Simulation summary

Cu2NiTaTi (space group No. 129) ((110)-plane biaxial strain: -1.2%) was studied in BLYP, where its DOS within ~0.2 eV of E_F equals 0.653 states/eV per atom, its strain energy per atom equals 3.793 meV atom⁻¹ and its mean in-plane normal stress in the tension-positive convention equals -3.634 GPa.
AgAuSc (space group No. 123) was studied in LDA, where its DOS within ~0.2 eV of E_F equals 0.378 states/eV per atom.